Within PBE+D3(BJ), the (110) surface plane of cubic aluminum arsenide (film thickness 22.3 Å) is found to have an electron affinity χ of 4.38 eV. In the lab, AlAs (F-43m) shows an electron affinity of 3.5 eV (approximate value).

A neutral Sb-on-Bi antisite in a sheet of BiSbSeTe2 (35-atom cell) was studied in WC, where its electron affinity χ equals 4.62 eV.

The (010) surface plane of orthorhombic In3P2Sb (Imm2) (film thickness 19.3 Å) was studied in DFT-r2SCAN, where its electron affinity χ equals 4.14 eV.

Within DFT (LDA), a sheet of rhombohedral GeSiO3 (R-3) (layer number N = 1) is found to have an electron affinity χ of 1.86 eV.